First-principles data

NiCo5Pd2 [P3m1] by DFT (LDA) => volume 11 Å³ per atom